Calculated properties

[r²SCAN] Zr3IrCoNiAl3 (P-6), +1.2% biaxial strain in the (0001) plane: lattice constant a = 7.089 Å, lattice constant c = 3.374 Å, density = 7.514 g/cm³, mean distance to the nearest neighbour = 2.570 Å, shortest distance from Zr to its first shell of neighbours = 2.670 Å, longest distance from Zr to its first shell of neighbours = 3.070 Å
[GGA-PBEsol] NaBaZnBi (F-43m) (remark: doubtful): hole mass (harmonic mean over directions) = 0.164 m_e
[WC] Ge10Sn3SiC2 (Cm), +3.6% uniaxial strain along [010]: calculated band gap = 0.00 eV
[HSE] YbNiIn2 (Cmcm), uniaxial strain ∥ [010]: -3%: density of states within about 0.2 eV of the Fermi level = 0.331 states/eV per atom
[PET-OMat-S (machine-learned potential)] MgPdAu6 (I4/mmm): formation energy = -0.27 eV/atom
[MGGAC] RuRhCo6 (Pmm2): density of states within about 0.2 eV of the Fermi level = 0.928 states/eV per atom, spin polarisation near the Fermi level = -39.10 %, largest spin moment on one atom = 1.958 μB
[PET-OMat-S (machine-learned potential)] Hg3SnSe2Te2 (P4mm) (remark: doubtful: it relaxed to a cell whose proportions differ from the given one's by over 8%; without LO-TO splitting): highest zone-center phonon frequency = 163 cm-1
[r²SCAN] Ba3La6CoRu2 (P-31m): volume = 38.3 Å³/atom
[HSE] Rh4Sb4SeS3 (R3): volume = 18.6 Å³/atom
[PET-OMat-S (machine-learned potential)] NbB4 (Immm): volume = 9.2 Å³/atom
[MACE-MPA-0 (machine-learned potential)] Na2YLaTe4 (P2/m): volume = 33.9 Å³/atom
[HLE17] ordered Zr0.75Ti0.25O2 (I-42m), (001)-plane biaxial strain: +0.8%: mean electron effective mass = 3.28 m_e